Calculated properties

According to WC, epsilon1-Cu3Ge (Pmmn) has a density of states within about 0.2 eV of the Fermi level of 0.278 states/eV per atom.